| compound | symmetry | functional | elastic Debye temperature [K] |
|---|---|---|---|
| ZrMoO₄ | I4₁/amd | DFT-PBEsol | 666.1 |
| Nb2Ru2CN | Imma | DFT-r2SCAN | 609.0 |
| ordered ZnAl₀.₅Ga₁.₅Se₄ | R-3m | DFT-PBEsol | 277.3 |
| MgLi₂SiSe₄ | I-42m | DFT-PBEsol | 240.6 |